Calculated properties

At the r2SCAN shifted to the HSE06 gap level, rhombohedral RbTl2Al3F12 (space group No. 166) shows a static refractive index n(0) of 1.55, an optical permittivity ε_opt of 2.40, a real part of the complex refractive index at 589 nm of 1.57, an optical anisotropy Δn in the long-wavelength limit of 0.003, an optical anisotropy Δn (589 nm) of 0.005 and a V-number of 50.
According to r2SCAN shifted to the HSE06 gap with spin–orbit coupling, orthorhombic Ag2BiAlSe4 (space group No. 31) has a static refractive index n(0) of 2.95, an optical permittivity ε_opt of 8.68, a real part of the complex refractive index at 589 nm of 3.32, an optical anisotropy Δn in the long-wavelength limit of 0.585, an optical anisotropy Δn (589 nm) of 0.428 and a direct absorption onset at α = 1 μm⁻¹ of 1.55 eV.
At the r2SCAN shifted to the HSE06 gap level, CaMn2PN (space group Cmcm) shows a static refractive index n(0) of 3.65, an optical permittivity ε_opt of 13.3, a real part of the complex refractive index at 589 nm of 4.61, an optical anisotropy Δn in the long-wavelength limit of 0.524, an optical anisotropy Δn (589 nm) of 0.446 and a direct absorption onset at α = 1 μm⁻¹ of 1.36 eV.
At the r2SCAN shifted to the HSE06 gap level, rhombohedral AuRhF6 (space group No. 148) shows a static refractive index n(0) of 3.06, an optical permittivity ε_opt of 9.34, a real part of the complex refractive index at 589 nm of 1.24, an optical anisotropy Δn in the long-wavelength limit of 0.355, an optical anisotropy Δn (589 nm) of 0.309 and a direct absorption onset at α = 1 μm⁻¹ of 1.48 eV.
At the r2SCAN+rVV10 shifted to the HSE06 gap level, tetragonal AgIn4AlSe8 (space group No. 111) shows a static refractive index n(0) of 2.60, an optical permittivity ε_opt of 6.76, a real part of the complex refractive index at 589 nm of 2.84, an optical anisotropy Δn in the long-wavelength limit of 0.051, an optical anisotropy Δn (589 nm) of 0.176 and a direct absorption onset at α = 1 μm⁻¹ of 1.52 eV.
At the r2SCAN+rVV10 shifted to the HSE06 gap level, Na2La2PaSe6 (space group C2/m) shows a static refractive index n(0) of 2.28, an optical permittivity ε_opt of 5.21, a real part of the complex refractive index at 589 nm of 2.54, an optical anisotropy Δn in the long-wavelength limit of 0.184, an optical anisotropy Δn (589 nm) of 0.377 and a direct absorption onset at α = 1 μm⁻¹ of 2.11 eV.
At the r2SCAN+rVV10 shifted to the HSE06 gap level, Rb3NaCe2Te6 (space group C2/m) shows a static refractive index n(0) of 2.63, an optical permittivity ε_opt of 6.93, a real part of the complex refractive index at 589 nm of 2.65, an optical anisotropy Δn in the long-wavelength limit of 0.303, an optical anisotropy Δn (589 nm) of 0.082 and a direct absorption onset at α = 1 μm⁻¹ of 1.56 eV.
At the r2SCAN+rVV10 shifted to the HSE06 gap level, triclinic C17H21NO (space group No. 2) shows a static refractive index n(0) of 1.74, an optical permittivity ε_opt of 3.04, a real part of the complex refractive index at 589 nm of 1.78, an optical anisotropy Δn in the long-wavelength limit of 0.260, an optical anisotropy Δn (589 nm) of 0.307 and a V-number of 24.